We ran PBE0-D3(BJ)//ωB97X-D3(BJ) on gaseous Y(MeCp)2⁻ (singlet, anion of: bis(methylcyclopentadienyl)yttrium) and found that its ΔE$_{elec}$(triplet − singlet) is 0.03 eV. When gaseous IrCl(OH)⁺ (singlet, cation of: chloro(hydroxo)iridium) is calculated with PBE0-D3(BJ)//ωB97X-D3(BJ) (remark: a ground state's spin is unsure), the ΔE$_{elec}$(triplet − singlet) is 0.02 eV and the electronic energy difference E(quintet) − E(singlet) is -0.07 eV. When gaseous Rh(dmae)2⁺ (singlet, cation of: bis(2-dimethylaminoethoxo)rhodium) is calculated with PBE0-D3(BJ)//ωB97X-D3(BJ), the ΔE$_{elec}$(triplet − singlet) is 0.03 eV. When gaseous TaCl2(NH2) (name: amidodichlorotantalum) is calculated with r2SCAN-D4//ωB97X-D3(BJ) (remark: a ground state's spin is unsure), the ΔE$_{elec}$(triplet − singlet) is 0.01 eV.